Simulation summary

With r2SCAN+rVV10, we obtain for an O atom (bonded to 3 Co of the surface) of the adsorbed product of the step OMe* → O* + CH3* (earlier: OMe is adsorbed alone) on bare Co(0001) (coverage 1.19 per nm²) (remark: the product may have lower forms) a shortest O(adsorbate)–Co(surface) bond length of 1.84 Å, a longest O–Co bond length to the surface of 1.93 Å and a Δz above the uppermost heavy atom of the adsorbate-free surface of 1.2 Å.
Calculations on HF-dosed β-Si3N4(10-10) with 4.5 nm⁻² NH2 and 4.5 nm⁻² NH, at HF coverage 6.0 nm⁻² (cell area 1.32 nm²) with rev-vdW-DF2//r2SCAN+rVV10 yield a vacuum potential energy step change from the unmodified surface, relative to the deep-slab potential of -0.03 eV.
With RPBE//rev-vdW-DF2, we obtain for the reaction CH3OH* → CH3* + OH* on Ir(111) precovered with 3.9 CO per nm² (1.03 nm² cell) (remark: the reactant is unbound in this method, so this means little) a reaction barrier measured from the adsorbed reactant of 2.15 eV.
With HISS, we obtain for (V_O + N) near the interface of amorphous SiO2 with overlying orthorhombic HfO2(100) (at a depth of 0.7 Å in orthorhombic HfO2, measured from interface 1) (remark: one site in one model; not checked against measurements) a detachment energy of nitrogen as a free atom, with the charge state staying at +1 of 3.89 eV, a detachment energy of nitrogen as a free atom, with the charge state staying at 0 of 6.10 eV and a binding energy (positive if bound) relative to a free N atom (Fermi level at the CBM of orthorhombic HfO2) of 9.28 eV.
Calculations on the reaction Co(iPr-amd)2* → Co(CH3CH(CH3)NC(CH3)NC(CH3)CH3)(iPr-amd)* + H* on Co/Si-terminated CoSi(100) precovered with 10.2 H per nm² (1.56 nm² cell, iPr-amd: N,N'-diisopropylacetamidinate) with harmonic transition-state theory on r2SCAN+rVV10//rev-vdW-DF2 (remark: the same calculation in rev-vdW-DF2 missed its lab check on clean surfaces' barriers; the barrier may be far too high, as the path may not begin at the reactant's lowest pose; the energy of spin polarization is rev-vdW-DF2's; the slab's lower magnetic state isn't used; may be too fast, as any rise to the separated fragments isn't counted; may be bound too weakly, as this method favours another spin) yield a log10 γ (reaction probability per gas-phase collision with the surface, no blocking by the layer, 300 °C) of -3.3.
With rev-vdW-DF2//r2SCAN+rVV10, we obtain for the reaction In* + 3 F* + en(g) → In vacancy + InF3(en)(g) (en = ethylenediamine) at a top In atom (originally bonded to 6 F) on InF3(01-12) (1.17 nm² cell) (remark: not checked against measurements) a ΔE_overall per atom removed of 2.27 eV.
With RPBE//r2SCAN+rVV10, we obtain for the reaction O-SiH(NMe2)2* + tBuOH → O-SiH(NMe2)(OtBu)* + HNMe2 (co-reactant's ligand exchange; following O-H* + SiH(NMe2)3 → O-SiH(NMe2)2* + HNMe2; the grafted Si is bonded to one O of the surface) on α-cristobalite SiO2(101) surface with 4.9 single silanol groups/nm² (simulation cell of area 1.63 nm²) (remark: r2SCAN+rVV10 missed its lab check on barriers; a higher saddle may lie on the way) a reaction barrier with respect to the adsorbed initial state of 1.41 eV, a barrier height measured from the separated reactants of 1.45 eV, a reverse energy barrier from the product state before desorption of 1.54 eV and an overall energy barrier including desorption (largest rise from any state to a subsequent one) of 1.45 eV.
With r2SCAN+rVV10, we obtain for a C atom (in C9H24N3Ti; bonded to 2 H, N and C; one of 3 alike) of the adsorbed product of the step O-H* + Ti(NEtMe)4 → O-Ti(NEtMe)3* + HNEtMe on TiO2(001) (anatase, hydroxylated, terminal OH at 4.7 nm⁻²) (0.78 nm⁻² coverage) (remark: the real surface's full reconstruction is left out; the product may have lower forms) a d_C-H of 1.10 Å, a d_C-N of 1.46 Å, a bond distance R(C–C) of 1.52 Å and a Δz above the uppermost heavy atom of the adsorbate-free surface of 2.9 Å.
With optB86b-vdW on r2SCAN geometries, we obtain for Zn diffusing by the vacancy mechanism in IrAl (Pm-3m) (Al-site substitutional–vacancy pair, vacancy also on the Al site) (remark: not checked against measurements) an impurity–vacancy binding energy (positive if attractive) of -0.10 eV.
Calculations on Pt incorporated on the Ba sublattice in tetragonal BaTiO3 (P4mm) with G0W0 from r2SCAN + r2SCAN relaxation energies (remark: the perfect host is probably unstable at 0 K; spin-orbit coupling matters here, and is left out; less sure for a partly filled d or f shell; the host's gap is unsure; not converged with the cell's size; not checked against measurements) yield a charge-state transition level (+/0) referenced to the VBM of 1.16 eV.
Calculations on the reaction N2H4* + I* → NH2NH* + HI* on Hf/N-terminated HfN(100) with r2SCAN+rVV10//rev-vdW-DF2 (remark: the same calculation in rev-vdW-DF2 missed its lab check; freeing the products takes more than this barrier; a lower minimum lies just before the saddle; probably too high; no saddle, and the path may rise further; a reactant or product has no intact minimum) yield an Ea along the proposed path (from separately adsorbed reactants) of 1.82 eV.
With r2SCAN, we obtain for an O atom (bonded to 4 In; 3.09 Å from the defect) at interstitial H (charge -1; as a hydroxyl; nearest metals In at 2.6 Å, In at 2.7 Å, In at 3.2 Å, In at 3.2 Å and In at 3.4 Å) in amorphous indium-zinc oxide (1:1 In:Zn) (remark: such values missed their lab check; a learned potential made the glass; it may ionize in a larger cell; metals trap two of the electrons, and in HSE06 such forms are almost never as stable as charge +1) an electric quadrupole coupling constant C_Q of the O-17 nucleus of 2.51 MHz and an asymmetry parameter η of the electric field gradient tensor of 0.89.